Computed values

optPBE-vdW run on BaNiPdGa [#10], m/n superlattice, m = 1, n = 1 (remark: doubtful: it includes the strain energy of another functional's geometry) finished: formation enthalpy = -0.5 eV atom⁻¹